Simulation summary

Q: What does transition-state theory on r2SCAN+rVV10 give for bis(2,4-dimethylpentadienyl)ruthenium adsorbed on a full inhibitor layer of aniline (bound by aniline → C6H6N* + ½ H2; 5.4 per nm²) on clean Cu(111) (1.48 nm² cell, gas at 10 Pa) (remark: not checked against measurements; with estimated vibrations)?
A: The log10 of the equilibrium fractional coverage by the intact molecule, ignoring reactions (250 °C) is -10.9.

Q: What does transition-state theory on r2SCAN+rVV10 give for Hf(NO3)4 adsorbed on a full inhibitor layer of acetic acid (bound by AcOH + OH* → C2H3O2* + H2O; 6.7 per nm²), less one molecule per cell, on amorphous HfO2 surface with an OH density of 6.7 nm⁻² (1.19 nm² cell, gas at 10 Pa) (remark: not checked against measurements; one patch of a glass that a learned potential made; with estimated vibrations)?
A: The log10 of the equilibrium fractional coverage by the intact molecule, ignoring reactions (250 °C) is -1.6.

Q: What does transition-state theory on optB88-vdW//r2SCAN+rVV10 give for bis(ethylbenzene)molybdenum adsorbed on α-cristobalite SiO2(101) with 4.9 Si-H per nm² (1.63 nm² cell, gas at 10 Pa) (remark: not checked against measurements)?
A: The log10 of the equilibrium fractional coverage by the intact molecule, ignoring reactions (250 °C) is -7.1.

Task: estimate the transition-state theory on rev-vdW-DF2//r2SCAN+rVV10 result for dicarbonyl(cyclopentadienyl)(ethyl)ruthenium adsorbed on a full inhibitor layer of butanethiol (bound by BuSH → C4H9S* + ½ H2; 5.6 per nm²) on TiN (100), bare (1.78 nm² cell, gas at 10 Pa) (remark: not checked against measurements; its electronic state is in doubt; the reference layer relaxed to a lower form; with estimated vibrations).
Answer: log10 of the equilibrium fractional coverage by the intact molecule, ignoring reactions (250 °C) -11.8

Task: estimate the transition-state theory on rev-vdW-DF2//r2SCAN+rVV10 result for (cyclopentadienyl)tris(dimethylamido)hafnium adsorbed on a full inhibitor layer of (dimethylamino)dimethyl(octyl)silane (bound by SiMe2(nOct)(NMe2) → SiC11H26N* + CH3*; 1.3 per nm²) on bare W(110) (1.48 nm² cell, gas at 10 Pa) (remark: not checked against measurements; with estimated vibrations).
Answer: log10 of the equilibrium fractional coverage by the intact molecule, ignoring reactions (250 °C) -8.2

Task: estimate the transition-state theory on optB88-vdW//r2SCAN+rVV10 result for H2 adsorbed on amorphous TiO2 with 4.1 OH per nm², carrying the product of O-H* + MoO2(acac)2 → O-MoO2(acac)* + Hacac (1.46 nm² cell, gas at 10 Pa) (remark: not checked against measurements; one patch of a glass that a learned potential made; the precursor's own reaction is doubtful).
Answer: log10 of the equilibrium fractional coverage by the intact molecule, ignoring reactions (250 °C) -8.1

Task: estimate the transition-state theory on r2SCAN+rVV10 result for MoO2Cl2 adsorbed on a full inhibitor layer of aniline (bound by aniline → C6H6N* + ½ H2; 3.3 per nm²) on clean Ru(10-10) (0.92 nm² cell, gas at 10 Pa) (remark: not checked against measurements; r2SCAN+rVV10's magnetism here may be an artefact; the inhibitors move aside, over an unknown barrier; with estimated vibrations).
Answer: log10 of the equilibrium fractional coverage by the intact molecule, ignoring reactions (400 °C) -5.8

Task: estimate the transition-state theory on ωB97M-V//r2SCAN+rVV10 result for H2 adsorbed on amorphous Al2O3 with 7.2 OH per nm², carrying the product of O-H* + MoO2Br2 → O-MoO2Br* + HBr (1.11 nm² cell, gas at 10 Pa) (remark: not checked against measurements; one patch of a glass that a learned potential made; the slab has a lower form).
Answer: log10 of the equilibrium fractional coverage by the intact molecule, ignoring reactions (250 °C) -7.6

Q: What does transition-state theory on r2SCAN+rVV10 give for bis(ethylcyclopentadienyl)ruthenium adsorbed on a full inhibitor layer of 1,2-ethanedithiol (bound by ethanedithiol + NH2* → C2H5S2* + NH3; 3.4 per nm²), less one molecule per cell, on amorphous Si3N4 with surface densities of 4.3 NH2 and 4.3 NH per nm² (1.16 nm² cell, gas at 10 Pa) (remark: not checked against measurements; one patch of a glass that a learned potential made; the reference layer relaxed to a lower form; the slab has a lower form; with estimated vibrations)?
A: The log10 of the equilibrium fractional coverage by the intact molecule, ignoring reactions (250 °C) is -7.2.